Calculated properties

Within r²SCAN, Ga_Si–O_i in zinc-blende SiGe (an ordered alloy, charge -1, Cs symmetry, atom: the defect's O, with 1 Si and 1 Ge as neighbours) is found to have a bond angle θ(Si-O-Ge) of 138 °.